Within rev-vdW-DF2, the deposition of MoSi₂(s) from Mo(CO)₆(g) and 2 SiH₃N(CH₃)₂(g), releasing 2 CH₃NCH₂(g), 6 CO(g) and 4 H₂(g) (remark: this method missed its lab check, putting depositions too far uphill) is found to have an electronic reaction energy of 6.24 eV, a reaction free energy with each gas at 1 bar (200 °C) of -0.21 eV, a reaction free energy with each gas at 1 bar (300 °C) of -1.38 eV and a reaction free energy with each gas at 1 bar (400 °C) of -2.56 eV.
Within rev-vdW-DF2, the reaction Pt(CH3)2(CO)2(g) + 5/3 O3(g) → Pt(s) + 2/3 CO2(g) + 2 CO(g) + 5/3 O2(g) + 4/3 CH4(g) + 1/3 H2O(g) (remark: this method missed its lab check, putting depositions too far uphill) is found to have an electronic reaction energy of -5.69 eV, a reaction free energy with each gas at 1 bar (200 °C) of -7.79 eV, a reaction free energy with each gas at 1 bar (300 °C) of -8.21 eV and a reaction free energy with each gas at 1 bar (400 °C) of -8.62 eV.
Within rev-vdW-DF2, the reaction 5 TaI5(g) + 3 N2H4(g) → Ta5N6(s) + 6 H2(g) + 25/2 I2(g) (remark: this method missed its lab check, putting depositions too far uphill) is found to have an electronic reaction energy of 2.39 eV, a reaction free energy with each gas at 1 bar (200 °C) of -4.82 eV, a reaction free energy with each gas at 1 bar (300 °C) of -5.96 eV and a reaction free energy with each gas at 1 bar (400 °C) of -7.10 eV.
Within optB88-vdW//rev-vdW-DF2, the reaction Ir(acac)(CO)2(g) + 3/2 N2H4(g) → Ir(s) + 3 HCN(g) + 4 CO(g) + 5 H2(g) (acac: acetylacetonate) (remark: this method missed its lab check, putting depositions too far uphill) is found to have an electronic reaction energy of 7.68 eV, a reaction free energy with each gas at 1 bar (200 °C) of -0.24 eV, a reaction free energy with each gas at 1 bar (300 °C) of -1.57 eV and a reaction free energy with each gas at 1 bar (400 °C) of -2.91 eV.
Within optB88-vdW//rev-vdW-DF2, the reaction 4 Al(CH3CH(CH2)CH3)3(g) + 9/2 [Cu(Me-amd)]2(g) → Cu9Al4(s) + 9 HMe-amd(g) + 12 CH3C(CH2)CH3(g) + 3/2 H2(g) (HMe-amd: N,N'-dimethylacetamidine, Me-amd: N,N'-dimethylacetamidinate) (remark: this method missed its lab check, putting depositions too far uphill) is found to have an electronic reaction energy of 0.61 eV, a reaction free energy with each gas at 1 bar (200 °C) of -11.55 eV, a reaction free energy with each gas at 1 bar (300 °C) of -13.89 eV and a reaction free energy with each gas at 1 bar (400 °C) of -16.22 eV.
the reaction 3/2 [Cu(Me-amd)]2(g) + 4 Al(CH3)3(g) → Cu3Al(s) + 3 Al(Me-amd)(CH3)2(g) + 6 CH3(g) (Me-amd: N,N'-dimethylacetamidinate) was studied in optB88-vdW//rev-vdW-DF2 (remark: this method missed its lab check, putting depositions too far uphill), where its electronic reaction energy equals 3.99 eV, its reaction free energy with each gas at 1 bar (200 °C) equals 1.16 eV, its reaction free energy with each gas at 1 bar (300 °C) equals 0.67 eV and its reaction free energy with each gas at 1 bar (400 °C) equals 0.18 eV.
the reaction Ta(N(CH3)2)5(g) + 31/9 [Al(CH3)2Cl]2(g) + 2 H2(g) → Al3Ta(s) + 4/9 Al(CH3)3(g) + 31/9 Al(CH3)Cl2(g) + 5 CH3NCH2(g) + 9 CH4(g) was studied in r2SCAN+rVV10//rev-vdW-DF2 (remark: this method missed its lab check, putting depositions too far uphill), where its electronic reaction energy equals 5.39 eV, its reaction free energy with each gas at 1 bar (200 °C) equals -2.74 eV, its reaction free energy with each gas at 1 bar (300 °C) equals -4.35 eV and its reaction free energy with each gas at 1 bar (400 °C) equals -5.92 eV.
Within r2SCAN+rVV10//rev-vdW-DF2, the reaction Zr(N(CH3)2)3Cp(g) + 2 SiH3N(CH3)2(g) → ZrSi2(s) + 5 CH3NCH2(g) + 5/2 C2H4(g) + 3 H2(g) (remark: this method missed its lab check, putting depositions too far uphill) is found to have an electronic reaction energy of 7.44 eV, a reaction free energy with each gas at 1 bar (200 °C) of 1.71 eV, a reaction free energy with each gas at 1 bar (300 °C) of 0.65 eV and a reaction free energy with each gas at 1 bar (400 °C) of -0.41 eV.
Within RPBE//rev-vdW-DF2, the reaction Cu(acac)2(g) + Si2H6(g) → Cu(s) + 2 SiH3OC(CH3)(CHC(CH3)(O))(g) (acac: acetylacetonate) (remark: this method missed its lab check, putting depositions too far uphill) is found to have an electronic reaction energy of -1.12 eV, a reaction free energy with each gas at 1 bar (200 °C) of -1.05 eV, a reaction free energy with each gas at 1 bar (300 °C) of -1.05 eV and a reaction free energy with each gas at 1 bar (400 °C) of -1.04 eV.
the reaction 3 MoH2Cp2(g) + 2 Si2Cl6(g) + 12 H2(g) → Mo3Si(s) + 3 SiCl4(g) + 15 C2H4(g) was studied in r2SCAN+rVV10//rev-vdW-DF2 (remark: this method missed its lab check, putting depositions too far uphill), where its electronic reaction energy equals -1.96 eV, its reaction free energy with each gas at 1 bar (200 °C) equals -3.09 eV, its reaction free energy with each gas at 1 bar (300 °C) equals -3.71 eV and its reaction free energy with each gas at 1 bar (400 °C) equals -4.27 eV.
the reaction Rh(MeCp)(chd)(g) + 11/2 O3(g) → Rh(s) + C6H6(g) + 6 CO2(g) + 9/2 H2O(g) (chd: 1,3-cyclohexadiene) was studied in RPBE//rev-vdW-DF2 (remark: this method missed its lab check, putting depositions too far uphill), where its electronic reaction energy equals -42.57 eV, its reaction free energy with each gas at 1 bar (200 °C) equals -45.72 eV, its reaction free energy with each gas at 1 bar (300 °C) equals -46.42 eV and its reaction free energy with each gas at 1 bar (400 °C) equals -47.11 eV.
the reaction Ni(iPr-dad)2(g) + 6 N2H4(g) → Ni(s) + 16 HCN(g) + 20 H2(g) (iPr-dad: 1,4-diisopropyl-1,4-diazabutadiene) was studied in optB88-vdW//rev-vdW-DF2 (remark: this method missed its lab check, putting depositions too far uphill), where its electronic reaction energy equals 22.84 eV, its reaction free energy with each gas at 1 bar (200 °C) equals -2.30 eV, its reaction free energy with each gas at 1 bar (300 °C) equals -6.39 eV and its reaction free energy with each gas at 1 bar (400 °C) equals -10.54 eV.
Within RPBE//rev-vdW-DF2, the reaction 2 Co(CO)3(NO)(g) + SiHCl3(g) + 3 H2(g) → Co2Si(s) + 6 CO(g) + N2(g) + 3 HCl(g) + 2 H2O(g) (remark: this method missed its lab check, putting depositions too far uphill) is found to have an electronic reaction energy of 1.41 eV, a reaction free energy with each gas at 1 bar (200 °C) of -2.69 eV, a reaction free energy with each gas at 1 bar (300 °C) of -3.53 eV and a reaction free energy with each gas at 1 bar (400 °C) of -4.36 eV.
the reaction Sc(N(CH3)2)3(g) + SiH4(g) → ScSi(s) + CH3NCH2(g) + 2 HCN(g) + 7/2 H2(g) + 2 CH4(g) was studied in rev-vdW-DF2 (remark: this method missed its lab check, putting depositions too far uphill), where its electronic reaction energy equals 2.81 eV, its reaction free energy with each gas at 1 bar (200 °C) equals -1.97 eV, its reaction free energy with each gas at 1 bar (300 °C) equals -2.82 eV and its reaction free energy with each gas at 1 bar (400 °C) equals -3.67 eV.
the reaction 3 Ni(iPr-amd)2(g) + AlCl3(g) + 3/2 H2(g) → Ni3Al(s) + 3 HiPr-amd(g) + 3 CH3CHCH2(g) + 3 CH3CCH(g) + 3 CH3CN(g) + 3 HCl(g) + 3 NH3(g) (HiPr-amd: N,N'-diisopropylacetamidine, iPr-amd: N,N'-diisopropylacetamidinate) was studied in optB88-vdW//rev-vdW-DF2 (remark: this method missed its lab check, putting depositions too far uphill), where its electronic reaction energy equals 10.01 eV, its reaction free energy with each gas at 1 bar (200 °C) equals -1.44 eV, its reaction free energy with each gas at 1 bar (300 °C) equals -3.61 eV and its reaction free energy with each gas at 1 bar (400 °C) equals -5.77 eV.
Within r2SCAN+rVV10//rev-vdW-DF2, the reaction 26 HfSi(s) + Hf(N(CH3)2)3Cp(g) → 13 HfSi2(s) + 11 HfC(s) + 3 HfN(s) + 23/2 H2(g) (remark: this method missed its lab check, putting depositions too far uphill) is found to have an electronic reaction energy of -8.19 eV, a reaction free energy with each gas at 1 bar (200 °C) of -16.69 eV, a reaction free energy with each gas at 1 bar (300 °C) of -17.85 eV and a reaction free energy with each gas at 1 bar (400 °C) of -19.06 eV.
the heterogeneous reaction WCl₆(gas) + 3 H₂(gas) → W(solid) + 6 HCl(gas) was studied in rev-vdW-DF2 (remark: this method missed its lab check, putting depositions too far uphill), where its electronic reaction energy equals 1.27 eV, its reaction free energy with each gas at 1 bar (200 °C) equals -0.30 eV, its reaction free energy with each gas at 1 bar (300 °C) equals -0.63 eV and its reaction free energy with each gas at 1 bar (400 °C) equals -0.95 eV.
the reaction Ni(dmap)2(g) + Si2H6(g) → NiSi2(s) + Hdmap(g) + CH3N(CH3)CH2C(CH3)O(g) + 3 H2(g) (Hdmap: 1-dimethylamino-2-propanol, dmap: 1-dimethylamino-2-propoxide) was studied in optB88-vdW//rev-vdW-DF2 (remark: this method missed its lab check, putting depositions too far uphill), where its electronic reaction energy equals -0.98 eV, its reaction free energy with each gas at 1 bar (200 °C) equals -3.24 eV, its reaction free energy with each gas at 1 bar (300 °C) equals -3.66 eV and its reaction free energy with each gas at 1 bar (400 °C) equals -4.09 eV.
the reaction 86/5 CuAl(s) + [Cu(Me-amd)]2(g) → 32/15 Cu9Al4(s) + 7/6 Al4C3(s) + 4 AlN(s) + 9/2 CH4(g) (Me-amd: N,N'-dimethylacetamidinate) was studied in rev-vdW-DF2 (remark: this method missed its lab check, putting depositions too far uphill), where its electronic reaction energy equals -15.79 eV, its reaction free energy with each gas at 1 bar (200 °C) equals -17.85 eV, its reaction free energy with each gas at 1 bar (300 °C) equals -18.17 eV and its reaction free energy with each gas at 1 bar (400 °C) equals -18.50 eV.
Within RPBE//rev-vdW-DF2, the reaction MoH2Cp2(g) + 26/3 O3(g) → Mo(s) + 10 CO2(g) + 6 H2O(g) (remark: this method missed its lab check, putting depositions too far uphill) is found to have an electronic reaction energy of -67.14 eV, a reaction free energy with each gas at 1 bar (200 °C) of -70.82 eV, a reaction free energy with each gas at 1 bar (300 °C) of -71.71 eV and a reaction free energy with each gas at 1 bar (400 °C) of -72.58 eV.
Within RPBE//rev-vdW-DF2, the reaction Ti(N(CH3)2)4(g) + 2 SiH3CH3(g) → TiSi2(s) + 2 HN(CH3)2(g) + 2 CH3NCH2(g) + 2 H2(g) + 2 CH4(g) (remark: this method missed its lab check, putting depositions too far uphill) is found to have an electronic reaction energy of 1.08 eV, a reaction free energy with each gas at 1 bar (200 °C) of -2.03 eV, a reaction free energy with each gas at 1 bar (300 °C) of -2.65 eV and a reaction free energy with each gas at 1 bar (400 °C) of -3.27 eV.
Within rev-vdW-DF2, the reaction TaH3Cp2(g) + 2 SiH3N(CH3)2(g) → TaSi2(s) + 2 CpH(g) + 2 CH3NCH2(g) + 9/2 H2(g) (remark: this method missed its lab check, putting depositions too far uphill) is found to have an electronic reaction energy of 2.30 eV, a reaction free energy with each gas at 1 bar (200 °C) of -1.54 eV, a reaction free energy with each gas at 1 bar (300 °C) of -2.25 eV and a reaction free energy with each gas at 1 bar (400 °C) of -2.96 eV.